DFT results

Task: estimate the PET-OMat-S (machine-learned potential) result for Sr3Nb2S7 (space group C2/m, #12).
Answer: bulk modulus B0 71 GPa